the Ru(C6H6)(chd)/N2H4 thermal ALD process for Ru on Ru(10-15) (doses: 10 Pa for 2 s then 100 Pa for 10 s, with 5 s purges, chd: 1,3-cyclohexadiene) was studied in a mean-field microkinetic model on optB88-vdW//rev-vdW-DF2 (worse than guessing on published processes) (remark: this model missed its lab check; every site acts as a step edge in the model; the precursor already loosens a ligand as it lands; the model has no sink for the precursor's carbon, so any that stays limits growth; no sign that the precursor is stable), where its maximum deposition temperature within the ALD window, scanned from 50 to 400 °C equals 400 °C.